Calculated properties

Q: What does DFT-r2SCAN give for a Mg-on-Ga substitution (Mg<sub>Ga</sub>) in zinc blende gallium monophosphide (charge -1)?
A: The avg. Bader charge (4 P sites, 2.5 Å from defect center) is -1.04 e and the avg. Bader charge (11 Ga sites, 3.9 Å from defect center) is 0.80 e.